Ga4AlP3Sb2 in Imm2, no. 44 by SG4 (remark: doubtful: it includes the strain energy of another functional's geometry) -> energy of formation -0.2 eV/atom
NdNiAg4In in Pnma by DFT (PBE) -> energy of formation -0.1 eV/atom
Co6CdHg2Si3 in Cmmm, no. 65 by DFT (PBEsol) -> energy of formation -0.2 eV/atom
MgSnSi2O7 in C2, no. 5 by SevenNet-0 (machine-learned potential) -> energy of formation -2.5 eV/atom
Ni2FeAl in Fm-3m by PET-OMat-S (machine-learned potential) -> energy of formation -0.3 eV/atom
Ba3Sr2CdO6 in C2, no. 5 by r2SCAN meta-GGA -> energy of formation -2.6 eV/atom
MnIr2Ge in Fm-3m, no. 225 by DFT-LDA (remark: doubtful: it includes the strain energy of another functional's geometry) -> energy of formation 0.0 eV/atom
CoNi in P4/nmm, no. 129 by RPA@PBEsol (remark: doubtful: it includes the strain energy of another functional's geometry) -> energy of formation 0.0 eV/atom
Fe2Co2Si in R-3m, no. 166 by HSE06 hybrid DFT (remark: doubtful: it includes the strain energy of another functional's geometry) -> energy of formation -0.3 eV/atom
Be3HgSe4 in P-43m, no. 215 by DFT (PBEsol) -> energy of formation -0.6 eV/atom
AsS2 in P63/mmc by HSE06+D3(BJ) (remark: doubtful: it includes the strain energy of another functional's geometry) -> energy of formation 0.3 eV/atom
NbCo3Ni2 in P4/mmm, no. 123 by DFT (PBEsol) -> energy of formation 0.1 eV/atom
Pb4SSe2Te in Imma, Imma order with 46% unlike pairs by DFT (PBEsol) -> energy of formation -0.5 eV/atom
BaPtIrGa2 in I-4m2, no. 119 by MACE-MPA-0 (machine-learned potential) -> energy of formation -0.6 eV/atom
SrCaGe4O10 in P1, no. 1 by HSE06 hybrid DFT -> energy of formation -2.2 eV/atom
BaZnSb2 in P4/nmm, no. 129 by MACE-MPA-0 (machine-learned potential) -> energy of formation -0.6 eV/atom